Simulation summary

Within r2SCAN, a Ga atom (neighbours O at 1.85, 1.85 and 1.85 Å; H at 1.65 Å; nearest metal Zn at 3.03 Å; 1.65 Å from the defect) at an O vacancy holding one H (charge +1; as H on metal; the missing O was bonded to 2 Ga and 1 Zn; nearest metals Ga at 1.8 Å, Zn at 1.8 Å, Ga at 2.9 Å, Zn at 3.8 Å and Ga at 3.9 Å) in amorphous form of InGaZnO4 (remark: not checked against measurements; a learned potential made the glass; without the cell's charged background, about 0.2 eV higher per unit of positive charge; with the core hole its sign may differ) is found to have a Ga 1s binding energy shift in the initial-state approximation, relative to the Ga mean in the pristine film of 0.68 eV and an initial-state Ga 1s core-level binding energy shift relative to the same atom in the defect-free structure of 0.57 eV.